First-principles data

formula & symmetry & system & functional & result \\
\hline
AuSrGe3 & I4mm, #107 & Mössbauer hyperfine parameters of 197Au & r²SCAN & quadrupole splitting (Au) -0.68 mm/s; field gradient Vzz (Au) -6.42 ×10²¹ V/m²; field gradient's asymmetry (Au) 0.00 \\
CaYAuTe3 & Cmcm & 197Au Mössbauer spectrum & r2SCAN+rVV10 & quadrupole splitting (Au) 0.88 mm/s; field gradient Vzz (Au) 7.86 ×10²¹ V/m²; field gradient's asymmetry (Au) 0.60 \\
Ba6IrPt2 & R-3 & 193Ir Mössbauer spectrum & r²SCAN & quadrupole splitting (Ir) -0.44 mm/s; field gradient Vzz (Ir) -2.83 ×10²¹ V/m²; field gradient's asymmetry (Ir) 0.00 \\
Rh2AuAl3 & P4/mmm & 197Au Mössbauer spectrum & r²SCAN & quadrupole splitting (Au) 0.65 mm/s; field gradient Vzz (Au) 6.15 ×10²¹ V/m²; field gradient's asymmetry (Au) 0.00 \\
Au2Rh7La3 & R-3m, #166 & Mössbauer hyperfine parameters of 197Au & r²SCAN & quadrupole splitting (Au) -3.20 mm/s; field gradient Vzz (Au) -30.2 ×10²¹ V/m²; field gradient's asymmetry (Au) 0.00 \\
AuLa4C & C2/c, #15 & Mössbauer hyperfine parameters of 197Au & r²SCAN & quadrupole splitting (Au) -1.36 mm/s; field gradient Vzz (Au) -11.3 ×10²¹ V/m²; field gradient's asymmetry (Au) 0.90 \\
Ir2Mg2Ge & C2/c, #15 & Mössbauer hyperfine parameters of 193Ir & r²SCAN & quadrupole splitting (Ir) -4.51 mm/s; field gradient Vzz (Ir) -28.8 ×10²¹ V/m²; field gradient's asymmetry (Ir) 0.31 \\
Sn2Au2La3 & C2/m, #12 & Mössbauer hyperfine parameters of 197Au & r²SCAN & quadrupole splitting (Au) 3.30 mm/s; field gradient Vzz (Au) 30.5 ×10²¹ V/m²; field gradient's asymmetry (Au) 0.35 \\
Zn2AuBa6N & P2_1/c, #14 & Mössbauer hyperfine parameters of 197Au & r²SCAN & quadrupole splitting (Au) 0.37 mm/s; field gradient Vzz (Au) 3.44 ×10²¹ V/m²; field gradient's asymmetry (Au) 0.37 \\
Al6GaAu2 & Immm, #71 & Mössbauer hyperfine parameters of 197Au & r²SCAN & quadrupole splitting (Au) -0.19 mm/s; field gradient Vzz (Au) -1.68 ×10²¹ V/m²; field gradient's asymmetry (Au) 0.54 \\
Au2IrLa5 & Pbam, #55 & Mössbauer hyperfine parameters of 193Ir & r²SCAN & quadrupole splitting (Ir) -1.44 mm/s; field gradient Vzz (Ir) -9.32 ×10²¹ V/m²; field gradient's asymmetry (Ir) 0.17 \\
In2AgIr2La5 & P4/mbm, #127 & Mössbauer hyperfine parameters of 193Ir & r²SCAN & quadrupole splitting (Ir) -4.77 mm/s; field gradient Vzz (Ir) -30.7 ×10²¹ V/m²; field gradient's asymmetry (Ir) 0.23 \\
Ir2Rh4La9 & P-3c1, #165 & Mössbauer hyperfine parameters of 193Ir & r²SCAN & quadrupole splitting (Ir) -1.95 mm/s; field gradient Vzz (Ir) -12.7 ×10²¹ V/m²; field gradient's asymmetry (Ir) 0.00 \\
NdAuGe & P63mc & 197Au Mössbauer spectrum & r²SCAN & quadrupole splitting (Au) 3.91 mm/s; field gradient Vzz (Au) 36.8 ×10²¹ V/m²; field gradient's asymmetry (Au) 0.00 \\
AuPd2ZnO6 & Cmmm, #65 & Mössbauer hyperfine parameters of 197Au & r²SCAN & quadrupole splitting (Au) 3.61 mm/s; field gradient Vzz (Au) 33.7 ×10²¹ V/m²; field gradient's asymmetry (Au) 0.26 \\
Sn6Au2Ir & Immm, #71 & Mössbauer hyperfine parameters of 197Au & r²SCAN & quadrupole splitting (Au) -0.08 mm/s \\
Co3Ni2Ir2 & C2/m & 193Ir Mössbauer spectrum & r²SCAN & quadrupole splitting (Ir) -1.16 mm/s; field gradient Vzz (Ir) -6.74 ×10²¹ V/m²; field gradient's asymmetry (Ir) 0.87 \\
Al5AuRu4 & P4/mmm, #123 & Mössbauer hyperfine parameters of 197Au & r²SCAN & quadrupole splitting (Au) -2.35 mm/s; field gradient Vzz (Au) -22.2 ×10²¹ V/m²; field gradient's asymmetry (Au) 0.00 \\
Ir2HfScCa & I-4m2, #119 & Mössbauer hyperfine parameters of 193Ir & r²SCAN & quadrupole splitting (Ir) -4.02 mm/s; field gradient Vzz (Ir) -26.0 ×10²¹ V/m²; field gradient's asymmetry (Ir) 0.06 \\
AuSeCl7 & P2_1/c, #14 & Mössbauer hyperfine parameters of 197Au & r2SCAN+rVV10 & quadrupole splitting (Au) -0.29 mm/s; field gradient Vzz (Au) -2.40 ×10²¹ V/m²; field gradient's asymmetry (Au) 0.90 \\
Au2Cu2Pd3 & C2/m, #12 & Mössbauer hyperfine parameters of 197Au & r²SCAN & quadrupole splitting (Au) -0.26 mm/s; field gradient Vzz (Au) -2.46 ×10²¹ V/m²; field gradient's asymmetry (Au) 0.29 \\
AuCl5 & Cmcm, #63 & Mössbauer hyperfine parameters of 197Au & r2SCAN+rVV10 & quadrupole splitting (Au) -1.83 mm/s; field gradient Vzz (Au) -17.2 ×10²¹ V/m²; field gradient's asymmetry (Au) 0.14 \\
KCoAu3C6N6 & P312, #149 & Mössbauer hyperfine parameters of 197Au & r²SCAN & quadrupole splitting (Au) -9.09 mm/s; field gradient Vzz (Au) -85.6 ×10²¹ V/m²; field gradient's asymmetry (Au) 0.07 \\
In2Au2Ag3 & C2/m, #12 & Mössbauer hyperfine parameters of 197Au & r²SCAN & quadrupole splitting (Au) 0.47 mm/s; field gradient Vzz (Au) 4.34 ×10²¹ V/m²; field gradient's asymmetry (Au) 0.27 \\
AuTi4C2Sb & P-6m2, #187 & Mössbauer hyperfine parameters of 197Au & r²SCAN & quadrupole splitting (Au) -3.75 mm/s; field gradient Vzz (Au) -35.4 ×10²¹ V/m²; field gradient's asymmetry (Au) 0.00 \\
IrPtB & P21/m & 193Ir Mössbauer spectrum & r²SCAN & quadrupole splitting (Ir) -1.17 mm/s; field gradient Vzz (Ir) -7.52 ×10²¹ V/m²; field gradient's asymmetry (Ir) 0.22 \\
ThAuRbTe3 & Cmcm, #63 & Mössbauer hyperfine parameters of 197Au & r2SCAN+rVV10 & quadrupole splitting (Au) -0.45 mm/s; field gradient Vzz (Au) -4.25 ×10²¹ V/m²; field gradient's asymmetry (Au) 0.17 \\
AuRhLaGe2 & P4/nmm, #129 & Mössbauer hyperfine parameters of 197Au & r²SCAN & quadrupole splitting (Au) -0.78 mm/s; field gradient Vzz (Au) -7.33 ×10²¹ V/m²; field gradient's asymmetry (Au) 0.00 \\
Zn3Au2NiZr3 & P-62m, #189 & Mössbauer hyperfine parameters of 197Au & r²SCAN & quadrupole splitting (Au) 2.57 mm/s; field gradient Vzz (Au) 24.2 ×10²¹ V/m²; field gradient's asymmetry (Au) 0.00 \\
Ga2AuPdCa & P4/nmm, #129 & Mössbauer hyperfine parameters of 197Au & r²SCAN & quadrupole splitting (Au) -0.77 mm/s; field gradient Vzz (Au) -7.30 ×10²¹ V/m²; field gradient's asymmetry (Au) 0.00 \\
Au6PdBa2Si & R-3m, #166 & Mössbauer hyperfine parameters of 197Au & r²SCAN & quadrupole splitting (Au) -3.19 mm/s; field gradient Vzz (Au) -30.1 ×10²¹ V/m²; field gradient's asymmetry (Au) 0.06 \\
IrOsGd2P2O2 & P-4m2, #115 & Mössbauer hyperfine parameters of 193Ir & r²SCAN & quadrupole splitting (Ir) 2.74 mm/s; field gradient Vzz (Ir) 17.7 ×10²¹ V/m²; field gradient's asymmetry (Ir) 0.00 \\